Relaxed structures from a DFT study of N on O's site near the interface of amorphous HfO2 on amorphous InGaZn4O7

They can include metastable forms and reference structures, such as a clean host or a free molecule. Learned potentials proposed many of the starting structures, and made any amorphous part.

A periodic cell (Ga22Hf80In22NO313Zn88, charge +2, net moment 1 μB), relaxed in HSE06:
526
Lattice="11 11 0 -11 11 0 0 0 26.5684" pbc="T T T"
O -5.907 14.028 0.099
O 3.085 6.5 0.443
O 0.08 7.125 0.527
O 3.086 17.729 0.538
O 0.205 18.014 0.571
O -4.487 8.923 0.823
O 6.811 9.027 0.781
In 1.578 2.628 0.939
O -1.372 9.449 0.923
In 1.521 13.413 0.936
Zn 0.047 21.944 0.889
Zn 0.012 10.828 1.029
Zn -3.678 7.16 1.097
Zn 2.786 8.431 1.1
O -9.091 10.061 1.107
Zn -3.493 18.215 1.074
O -1.224 20.459 1.106
O 1.839 10.088 1.198
O -4.831 5.6 1.339
O 1.307 4.606 1.441
Zn 5.945 12.842 1.373
O -4.748 16.718 1.366
Zn -8.316 8.402 1.541
O 5.166 11.031 1.473
O -5.571 11.099 1.545
Zn -5.023 13.01 1.541
O 1.476 15.419 1.513
In -3.164 10.483 1.556
In 8.019 10.52 1.557
Zn 4.417 6.092 1.855
Zn -7.553 11.237 1.909
O -0.089 1.645 2.017
Zn 4.434 17.113 1.955
Zn 3.322 11.024 2.136
O -0.134 12.577 2.073
Zn -0.793 7.862 2.183
Zn -0.77 18.85 2.192
Zn 5.563 9.192 2.348
O -3.168 12.439 2.294
O 7.859 12.424 2.324
O -8.303 12.935 2.534
Zn -5.54 9.203 2.583
O 2.64 12.812 2.553
O 5.448 14.205 2.628
O -2.092 4.132 2.671
Zn -4.069 4.378 2.681
O 4.174 7.932 2.651
O -2.056 15.143 2.726
Zn -4.025 15.547 2.744
Ga -1.668 2.374 2.773
O -2.568 7.247 2.75
O -6.886 7.878 2.793
Ga -1.705 13.369 2.802
O -2.519 18.221 2.809
O -5.478 14.329 2.858
Zn 1.478 5.25 3.216
Zn 1.473 16.165 3.257
O 7.037 9.917 3.521
O 3.465 5.545 3.561
O -3.964 9.925 3.567
O 3.471 16.447 3.571
Zn 1.018 1.871 3.748
O 0.092 6.534 3.665
In 3.759 14.213 3.725
O 0.146 17.518 3.677
O -7.002 10.549 3.849
Zn 0.983 12.845 3.786
In -7.253 14.314 3.808
O -0.718 9.175 3.934
O 3.967 10.542 3.98
O -0.728 20.166 3.997
In -1.968 5.697 4.118
In -1.911 16.708 4.185
O 1.727 3.604 4.417
Ga 3.747 7.243 4.364
Zn 8.223 8.649 4.388
Zn -2.762 8.655 4.403
Zn 5.772 11.189 4.362
Zn -5.243 11.264 4.38
O -1.004 1.879 4.502
O -1.043 12.879 4.536
O 1.752 14.541 4.451
O -3.911 4.86 4.608
O 2.209 8.344 4.624
Ga 3.558 18.015 4.644
O 2.181 19.371 4.56
Zn -0.876 10.936 4.744
Zn 10.137 10.948 4.719
O -3.841 15.887 4.702
Ga 0.412 7.952 4.803
Ga 0.403 18.958 4.825
O 4.992 13.048 5.04
Ga -8.214 10.054 5.102
O -9.665 11.332 5.093
O 1.274 11.3 5.131
O -6.049 13.056 5.094
Ga 2.742 10.045 5.191
Zn -4.668 14.359 5.446
Zn 6.351 14.339 5.454
O -5.938 7.41 5.611
O 5.095 7.449 5.573
O -2.733 7.173 5.652
O -2.693 18.207 5.696
O -0.997 4.923 5.851
Zn 1.059 15.655 5.945
O -0.924 15.957 5.908
Zn 0.983 4.628 5.956
Zn -4.492 6.136 6.037
Zn -1.453 3.029 6.103
O -2.111 10.414 6.136
O 8.931 10.452 6.142
Zn -1.455 14.061 6.125
Zn -4.481 17.16 6.094
O 2.417 17.086 6.218
O -4.99 10.85 6.357
O 6.034 10.844 6.353
O 2.209 5.967 6.515
O 0.029 7.91 6.586
O 0.11 18.896 6.625
Ga 1.196 1.302 6.686
Zn -5.619 8.979 6.708
Zn 5.366 8.986 6.742
Ga 1.171 12.323 6.696
O 7.753 13.412 6.737
O -7.671 9.545 6.835
Zn -6.339 12.284 6.821
Zn 4.653 12.254 6.76
O -3.251 13.41 6.755
O 0.427 2.926 6.949
O 3.371 9.592 6.879
O 0.447 13.969 6.94
O -5.654 15.519 6.889
O 5.37 15.513 6.863
Ga -3.329 11.501 6.961
Ga 7.682 11.505 6.954
In -1.546 6.523 7.31
Zn -0.846 9.534 7.381
O 2.838 12.148 7.449
In -1.544 17.552 7.363
Zn -0.832 20.544 7.372
Zn 3.671 5.224 7.516
O -8.152 12.122 7.477
Zn 3.715 16.255 7.473
Zn 1.966 18.607 7.573
Zn 1.856 7.477 7.701
O 0.116 11.243 7.746
O 0.197 0.201 7.768
O -3.344 5.471 7.971
O -3.372 16.505 8
O -4.649 8.298 8.312
O 6.333 8.316 8.346
In -4.425 14.632 8.41
In 6.592 14.616 8.382
Ga -8.328 10.419 8.481
Ga 2.654 10.411 8.469
O -5.762 13 8.545
O 5.253 12.992 8.48
Zn 0.648 3.848 8.747
O -0.344 5.525 8.748
Zn 0.619 14.854 8.741
O -1.618 8.35 8.773
O 1.464 9.019 8.845
O -3.335 11.219 8.773
O 7.722 11.239 8.76
O -0.297 16.57 8.768
O 3.486 17.842 8.819
O -1.595 19.363 8.764
O 3.503 6.841 8.915
O 2.597 15.118 8.854
O 1.53 20.01 8.891
O 2.609 4.071 8.967
Zn 3.314 13.32 9.177
Zn -7.687 13.288 9.277
Zn -6.362 8.304 9.365
Ga 0.292 0.86 9.496
Zn 4.62 8.328 9.459
Ga 0.225 11.868 9.481
In -4.237 6.398 9.567
O -6.781 10.188 9.602
O 4.182 10.222 9.598
Zn -5.255 11.497 9.633
Zn 5.722 11.507 9.608
In -4.287 17.419 9.615
In -3.297 9.303 9.801
In 7.693 9.31 9.791
O 2.024 11.702 9.848
O -0.308 13.547 9.83
O -0.243 2.53 9.874
O -8.917 11.685 9.903
O 5.339 15.877 9.994
O -5.641 15.84 10.051
In -0.07 8.9 10.314
In -0.038 19.875 10.3
O -0.918 10.821 10.411
O 10.183 10.803 10.443
Zn 8.229 12.335 10.442
O -3.641 14.064 10.397
O 7.36 14.104 10.384
In 3.288 16.458 10.408
In 3.313 5.439 10.479
Ga -0.758 5.866 10.48
Zn -2.775 12.292 10.476
Ga -0.731 16.886 10.499
O -4.928 7.93 10.787
O 6.046 7.95 10.849
O -2.604 6.072 10.908
O -2.586 17.077 10.87
O 4.053 13.078 11.006
O 0.487 7.072 11.081
O -4.137 10.914 11.143
O 6.888 10.953 11.075
O -6.922 12.996 11.111
O 0.496 18.085 11.171
Zn 5.559 14.328 11.32
Zn -5.43 14.281 11.364
O -2.117 8.818 11.517
In 3.278 10.944 11.516
O -2.096 19.836 11.484
In -7.597 10.882 11.566
Zn -2.595 15.219 11.606
Zn -2.599 4.213 11.657
O -0.603 4.495 11.733
O -0.601 15.51 11.729
Zn -0.232 2.56 11.834
Zn -0.259 13.59 11.788
O 1.542 9.746 11.919
O -9.339 9.707 11.954
O 2.26 15.579 12.025
O 2.272 4.512 12.086
O 3.687 6.838 12.096
O 3.716 17.823 12.077
Zn 2.038 7.905 12.164
Zn 9.368 10.578 12.243
Zn -1.631 10.558 12.277
O -1.935 12.546 12.319
O 9.062 12.569 12.296
Zn 2.067 18.866 12.293
Ga -5.799 7.865 12.421
Zn -8.262 13.578 12.447
Zn 2.74 13.658 12.362
O 4.654 9.69 12.532
Zn -2.734 18.35 12.516
Zn -2.741 7.338 12.579
Ga 5.134 7.915 12.552
O -6.319 9.582 12.686
Zn 6.292 10.773 12.899
O 1.032 12.769 12.938
Zn 0.569 5.415 13.047
Zn -4.691 10.718 13.015
O 0.987 1.694 13.108
O 5.145 14.997 13.123
Zn 0.525 16.468 13.091
O -5.887 14.947 13.16
O 6.517 7.007 13.398
O 3.749 11.906 13.416
O -4.563 7.064 13.516
O -7.244 11.807 13.532
O -2.869 15.045 13.528
Zn 3.492 16.132 13.503
O -2.854 4.065 13.583
Zn 3.465 5.054 13.601
Zn -9.952 10.71 13.554
Zn 0.987 10.799 13.681
O 1.36 7.089 13.776
O -4.486 12.564 13.823
O 6.531 12.593 13.751
O -1.421 17.613 13.795
O -1.496 6.629 13.89
O -0.858 9.925 13.931
Ga -2.764 13.217 13.877
Ga 8.257 13.234 13.893
Zn -4.573 16.055 13.945
O 1.405 18.122 13.945
O -0.817 20.964 13.904
Zn -4.565 5.058 14.03
O 7.089 9.602 14.246
Zn -0.29 8.07 14.35
O 2.931 3.103 14.394
O -3.901 9.608 14.429
O 2.957 14.171 14.366
Zn -0.307 19.096 14.356
O -0.052 4.244 14.623
Zn 4.04 10.242 14.581
Hf 4.806 13.22 14.63
O -0.085 15.202 14.597
O 4.487 8.203 14.692
Hf -6.201 13.204 14.721
Zn -7.035 10.233 14.792
O 2.154 9.698 14.86
Hf 1.129 13.632 14.921
Hf 1.084 2.678 15.028
O -8.987 9.875 15.072
O -1.739 12.477 15.209
O 9.309 12.477 15.185
Hf -1.785 16.183 15.214
Hf -1.757 5.183 15.315
O -6.681 8.32 15.258
Hf 8.643 10.343 15.335
O 3.17 16.713 15.309
O 3.127 5.745 15.388
Hf 2.569 7.689 15.401
Hf 6.474 7.836 15.489
Hf -2.269 10.301 15.476
O -3.78 16.865 15.549
O -3.74 5.883 15.612
Hf -4.505 7.867 15.639
O 0.935 11.821 15.584
Hf 2.488 18.566 15.748
O 4.707 11.712 16.007
O -5.881 14.774 16.028
O 5.157 14.761 16.001
O -2.573 19.305 15.993
O 0.644 7.928 16.154
O -2.566 8.327 16.204
O -6.246 11.745 16.152
O -2.858 14.715 16.187
O 0.531 19.079 16.214
O 0.796 1.195 16.295
O -2.795 3.701 16.279
O 7.447 11.529 16.479
O -0.748 9.959 16.713
O 10.016 10.022 16.71
O -3.457 11.455 16.686
O 1.842 14.242 16.738
O 1.9 3.366 16.757
Hf -9.986 10.275 16.84
Hf 1.313 10.24 16.85
O 5.42 6.628 17.001
O 5.867 9.161 16.97
Hf 3.4 15.552 16.962
O -1.328 16.981 16.957
Hf 3.424 4.654 17.088
O -1.211 5.965 17.059
O -5.493 6.627 17.104
O 2.934 8.796 17.134
O -5.1 9.157 17.229
Hf -2.264 13.096 17.245
Hf -4.369 15.759 17.343
Hf -4.36 4.769 17.394
Hf 8.685 12.989 17.361
Hf -0.845 7.956 17.515
Hf -1.05 18.953 17.475
O -8.363 8.895 17.551
Hf 5.807 11.141 17.625
Hf -5.162 11.112 17.771
O 2.857 17.358 17.778
O -0.735 14.491 18.001
O -0.662 3.439 18.121
Hf 4.504 8.012 18.148
O 1.938 11.673 18.068
O 2.97 6.28 18.235
Hf -6.517 7.97 18.226
O -0.846 12.039 18.344
O -0.835 0.996 18.418
Hf 0.969 2.18 18.367
O -3.672 13.946 18.404
O 4.86 15.394 18.427
O -9.106 11.288 18.456
Hf 0.947 13.305 18.459
O 7.321 14.056 18.455
O -6.049 15.361 18.456
O 0.503 9.265 18.651
O -3.292 16.877 18.741
O 0.154 20.36 18.735
O -3.235 5.917 18.783
O 8.61 8.669 18.818
O 7.584 11.571 18.919
O 0.126 17.575 18.909
O 2.39 3.783 19.045
O -2.158 8.713 18.959
O 4.742 9.96 18.957
Hf -1.354 5.091 19.132
O 0.167 6.68 19.118
O -6.541 9.996 19.092
O 5.022 12.605 19.119
O 2.336 14.928 19.067
Hf -1.402 16.105 19.077
O -3.559 11.318 19.176
O -5.847 12.562 19.284
Hf -9.028 9.481 19.537
Hf 9.327 10.527 19.636
Hf -1.683 10.672 19.625
O 5.573 7.441 19.836
O -5.281 7.48 19.782
Hf 1.77 16.835 19.834
Hf 1.853 5.697 19.917
Hf -6.765 14.339 20.029
Hf 4.197 14.359 20.024
O 3.028 18.726 20.08
Hf -3.239 7.598 20.213
Hf 7.604 7.636 20.226
Hf 1.155 8.937 20.442
Hf 7.313 13.125 20.422
O 0.867 1.96 20.48
O -2.242 3.694 20.479
Hf 4.406 11.138 20.517
O 0.769 13.038 20.481
Hf -3.757 13.156 20.451
O -2.29 14.744 20.462
O 2.737 7.601 20.573
O 0.051 15.654 20.616
O 0.089 4.664 20.676
O 2.471 10.407 20.699
Hf -6.468 11.16 20.736
O -1.882 6.391 20.912
O -1.987 12.236 20.897
O 9.089 12.164 20.929
O -1.861 17.552 20.865
O 7.916 9.563 20.955
O 5.906 14.636 21.044
O 3.492 16.164 21.03
O 3.371 4.891 21.061
O -8.414 10.539 21.108
O -0.096 10.463 21.062
O -5.081 14.661 21.094
O 3.377 12.814 21.212
O -2.544 9.513 21.33
O -7.412 12.883 21.349
O 0.457 19.949 21.321
Hf -0.719 2.776 21.42
O 6.16 11.68 21.404
Hf -0.834 13.785 21.471
N -0.466 20.924 21.476
Hf -6.269 7.48 21.569
O -4.715 11.623 21.604
Hf 4.647 7.523 21.676
O -6.054 9.474 21.847
O 4.828 9.568 21.78
Hf 1.653 11.834 21.923
O 1.282 17.411 21.87
O -4.193 7.845 22.109
O 0.009 8.081 22.079
O 6.73 7.812 22.23
Hf -9.083 12.091 22.248
O 1.442 6.016 22.304
Hf -0.714 16.823 22.301
Hf -0.662 5.899 22.415
Hf 6.7 10.022 22.486
Hf -4.134 9.954 22.593
O 5.016 5.824 22.693
O 7.61 13.618 22.708
O -3.383 13.653 22.711
O -5.618 5.976 22.769
O 0.005 1.427 22.932
Hf -0.978 9.963 22.926
O -0.116 12.331 22.934
Hf 6.509 15.232 22.942
Hf 3.062 4.732 23.039
O 1.711 14.557 23.003
Hf -4.52 15.304 23.028
Hf 3.076 15.873 23.011
O 1.849 3.139 23.079
O -0.692 3.997 23.136
O 1.463 9.913 23.116
O -0.816 15 23.105
Hf 1.41 19.145 23.086
O 3.365 18.618 23.158
O -2.863 5.628 23.368
O 3.573 7.91 23.371
O -9.766 10.178 23.416
O -2.878 16.719 23.37
Hf 1.551 7.794 23.514
O -2.634 11.036 23.506
O 8.093 11.127 23.454
O 4.583 14.617 23.631
Hf 10.034 10.718 23.692
O -6.35 14.616 23.782
O -2.167 8.413 23.886
O 2.307 12.192 23.879
O -0.165 18.062 23.864
O -8.109 11.866 24.024
O -1.969 19.828 24.089
Hf -3.905 7.253 24.163
Hf -3.543 18.448 24.309
O -4.754 9.144 24.419
O 6.205 9.128 24.423
O 5.639 11.915 24.396
O -0.05 6.758 24.452
Hf 0.498 13.661 24.504
Hf 0.355 2.774 24.607
O 2.53 5.945 24.618
O -5.342 12.007 24.616
Hf -3.23 12.638 24.606
Hf 7.613 12.71 24.637
O 2.561 16.738 24.762
O -1.399 1.645 24.914
O -0.255 9.776 24.881
Hf 3.993 13.078 24.919
Zn -1.918 15.362 24.89
O -3.776 3.781 25.04
O -3.795 14.753 24.993
Zn -2.095 4.876 25.146
Hf 1.817 10.547 25.14
O -1.462 13.317 25.109
O 1.647 19.322 25.145
O 5.868 6.414 25.238
Hf -6.959 13.236 25.158
O -5.462 6.469 25.348
Hf 4.066 7.306 25.28
Hf -7.249 7.37 25.251
O 2.051 8.493 25.364
Hf -8.895 10.488 25.421
O -0.163 21.115 25.466
O 2.222 3.462 25.647
O -0.073 15.466 25.553
O -0.333 4.317 25.747
Hf -1.089 8.139 25.692
O 2.256 14.157 25.712
Hf -0.674 19.164 25.651
O -7.112 9.284 25.757
O 3.629 11.222 25.811
O -2.701 6.828 25.903
Hf 5.572 10.378 25.989
Hf -5.432 10.496 26.025
O -2.405 18.073 25.976
O 0.993 1.225 26.057
O 0.731 12.02 26.062
O -3.534 11.364 26.236
Hf 1.218 5.645 26.289
Zn 5.833 15.595 26.253
Zn -4.938 15.661 26.288
O 7.264 11.571 26.357
O -7.334 11.651 26.405
O 5.016 13.841 26.439
Hf 1.342 16.499 26.441
O 4.399 8.773 26.504
